Calculated properties

Calculations on NiCo2Si6 (Immm) with DFT-PBE yield a volume of 13 Å³ per atom.

Calculations on NiPS3 (C2/m) with PBE+D3(BJ) (remark: not the ground state) yield a volume of 18 Å³ per atom.